Computed values

At the MACE-MPA-0 (machine-learned potential) level, PbMgLa2O5 in Immm, #71 shows a formation energy per atom of -2.8 eV atom⁻¹.